Calculated properties

According to r²SCAN, Cs₂SrPbSn₃ (P2₁/m) has an E_f of -0.5 eV atom⁻¹. According to GGA-PBE, ScCrCoB₆ (Pmma) has a max. atomic moment of 1.07 Bohr magnetons, a μ_0M_s of 0.00 T, a modulus of the electron spin polarization P(EF) of 0.0 % and an energy advantage of parallel spin alignment over the best alternative arrangement of -34 meV per magnetic atom.